Cs2ZnSe2 [I4/mmm]
functional: r2SCAN+rVV10
cell volume per atom: 44.4 A^3/atom

Ba4Ir3O12 [R-3m]
functional: r²SCAN
cell volume per atom: 15.1 A^3/atom